DFT results

| compound | system | method | remark | result |
|---|---|---|---|---|
| initially bare β-Si3N4(10-10), then modified (2 N replaced by 3 O: 3.0 per nm²) | recoil ejection of SiO from the surface, kick along the outward normal to the group SiO as a whole with ligands that it shared with its neighbours, which has 2 Si-N, 1 Si-O and 1 O-Si bonds to the surface and whose Si lies 0.88 Å below the highest atom, 1.32 nm² cell at 0 K, one trajectory after a recoil of 13.9 eV, the departing fragment being the kicked atoms with any ligands that hung on them, less any that have broken away | r²SCAN molecular dynamics | - | inward force on the departing fragment at 118.66 fs -5.27 eV/Å |
| fluorinated monoclinic ZrO2(-111), with 18.0 F per nm² | recoil ejection of ZrF from the surface, kick along the outward normal to the group ZrF as a whole, which has 3 Zr-O and 4 Zr-F bonds to the surface and whose Zr lies 1.80 Å below the highest atom, 1.33 nm² cell at 0 K, one trajectory after a recoil of 15.45 eV, the departing fragment being the kicked atoms with any ligands that hung on them, less any that have broken away | r²SCAN molecular dynamics | - | inward force on the departing fragment at 10.01 fs 3.82 eV/Å; inward force on the departing fragment at 21.14 fs 4.71 eV/Å; inward force on the departing fragment at 33.34 fs 5.21 eV/Å; inward force on the departing fragment at 46.36 fs 5.46 eV/Å; inward force on the departing fragment at 60.92 fs 2.20 eV/Å; inward force on the departing fragment at 78.3 fs 1.25 eV/Å |
| aminated monoclinic HfO₂(001) with 3.8 bridging NH₂ and 3.8 bridging OH per nm² | recoil ejection of Hf(NH2) from the surface, kick along the outward normal to the group Hf(NH2) as a whole with ligands that it shared with its neighbours, which has 5 Hf-O and 1 N-Hf bonds to the surface and whose Hf lies 2.15 Å below the highest atom, 1.06 nm² cell at 0 K, one trajectory after a recoil of 14.65 eV, the departing fragment being the kicked atoms with any ligands that hung on them, less any that have broken away | r²SCAN molecular dynamics | may be off, as the trajectory didn't conserve energy well | inward force on the departing fragment at 176.8 fs -1.22 eV/Å; inward force on the departing fragment at 222.08 fs -0.05 eV/Å; inward force on the departing fragment at 273.07 fs 1.10 eV/Å; inward force on the departing fragment at 337.57 fs 0.00 eV/Å; inward force on the departing fragment at 406.41 fs -0.86 eV/Å |